{"compound": "orthorhombic Al2Mn3B2", "space_group": "#65", "method": "r2SCAN+DMFT at 600 K with a fixed double counting", "resistivity's change with a tenth of the assumed scattering rate [%]": 21, "paramagnet's electronic thermal conductivity at 600 K by DMFT [W/(m K)]": 8.4}
{"compound": "tetragonal FeMn3Nd2Si4", "space_group": "#115", "method": "r2SCAN+DMFT at 600 K with a fixed double counting", "resistivity's change with a tenth of the assumed scattering rate [%]": 2, "paramagnet's power factor at 600 K by DMFT [μW/(cm K²)]": 0.0, "electrons' thermal conductivity at 600 K by DMFT [W/(m K)]": 6.36}
{"compound": "cubic Co21B6Sb2", "space_group": "#225", "method": "r2SCAN+DMFT at 600 K with a fixed double counting", "resistivity's change with a tenth of the assumed scattering rate [%]": 34, "paramagnet's electronic thermal conductivity at 600 K by DMFT [W/(m K)]": 14.7}
{"compound": "rhombohedral PtNiO2", "space_group": "#166", "method": "r2SCAN+DMFT at 600 K", "resistivity's change with a tenth of the assumed scattering rate [%]": 84}
{"compound": "hexagonal Mn3Ti2Ge", "space_group": "#194", "method": "r2SCAN+DMFT at 600 K with a fixed double counting", "resistivity's change with a tenth of the assumed scattering rate [%]": 44, "paramagnet's electronic thermal conductivity at 600 K by DMFT [W/(m K)]": 15.1}
{"compound": "tetragonal RhFe4Ge", "space_group": "#123", "system": "j: 1.1, double counting: fixed, bands: r2scan, kelvin: 600", "method": "r2SCAN+DMFT at 600 K with J = 1.1 eV and a fixed double counting", "resistivity's change with a tenth of the assumed scattering rate [%]": 3, "paramagnet's power factor at 600 K by DMFT [μW/(cm K²)]": 0.3, "paramagnet's electronic thermal conductivity at 600 K by DMFT [W/(m K)]": 11.2}
{"compound": "cubic Pt7Mn", "space_group": "#225", "system": "u: 2.0, j: 0.5, double counting: fixed, bands: r2scan, kelvin: 600", "method": "r2SCAN+DMFT at 600 K with U = 2 eV, J = 0.5 eV and a fixed double counting", "resistivity's change with a tenth of the assumed scattering rate [%]": 64}
{"compound": "HfFe6Ge6-type Mn6GdGe6", "method": "r2SCAN+DMFT at 600 K with a fixed double counting", "resistivity's change with a tenth of the assumed scattering rate [%]": 4, "paramagnet's power factor at 600 K by DMFT [μW/(cm K²)]": 0.1, "paramagnet's electronic thermal conductivity at 600 K by DMFT [W/(m K)]": 7.9}
{"compound": "hexagonal Mn6YGe6", "space_group": "#191", "method": "r2SCAN+DMFT at 600 K with a fixed double counting", "resistivity's change with a tenth of the assumed scattering rate [%]": 5, "paramagnet's power factor at 600 K by DMFT [μW/(cm K²)]": 0.1, "paramagnet's electronic thermal conductivity at 600 K by DMFT [W/(m K)]": 7.9}
{"compound": "rhombohedral Y2Fe17", "space_group": "R-3m", "method": "r2SCAN+DMFT at 600 K with a fixed double counting", "resistivity's change with a tenth of the assumed scattering rate [%]": 5, "paramagnet's electronic thermal conductivity at 600 K by DMFT [W/(m K)]": 13.9}
{"compound": "cubic MnAcO3", "space_group": "#221", "system": "double counting: following, bands: pbesol, kelvin: 600", "method": "PBEsol+DMFT at 600 K", "resistivity's change with a tenth of the assumed scattering rate [%]": 5, "paramagnet's power factor at 600 K by DMFT [μW/(cm K²)]": 0.0, "paramagnet's electronic thermal conductivity at 600 K by DMFT [W/(m K)]": 2.3}
{"compound": "tetragonal RuSb2O6", "space_group": "#136", "method": "r2SCAN+DMFT at 600 K", "resistivity's change with a tenth of the assumed scattering rate [%]": 89}
{"compound": "C14 Laves phase Fe2Ti", "space_group": "#194", "method": "r2SCAN+DMFT at 600 K with a fixed double counting", "resistivity's change with a tenth of the assumed scattering rate [%]": 31, "paramagnet's electronic thermal conductivity at 600 K by DMFT [W/(m K)]": 14.4}
{"compound": "eta-carbide Fe6Mo6C", "method": "r2SCAN+DMFT at 600 K with a fixed double counting", "resistivity's change with a tenth of the assumed scattering rate [%]": 36, "paramagnet's power factor at 600 K by DMFT [μW/(cm K²)]": 0.0, "paramagnet's electronic thermal conductivity at 600 K by DMFT [W/(m K)]": 20.4}
{"compound": "orthorhombic tricobalt boride", "space_group": "#62", "method": "r2SCAN+DMFT at 600 K with a fixed double counting", "resistivity's change with a tenth of the assumed scattering rate [%]": 24, "paramagnet's electronic thermal conductivity at 600 K by DMFT [W/(m K)]": 18.2}
{"compound": "Co2VAl", "space_group": "Fm-3m", "system": "double counting: fixed, bands: r2scan, kelvin: 1100", "method": "r2SCAN+DMFT at 1100 K with a fixed double counting", "resistivity's change with a tenth of the assumed scattering rate [%]": 40, "paramagnet's electronic thermal conductivity at 1100 K by DMFT [W/(m K)]": 13.5}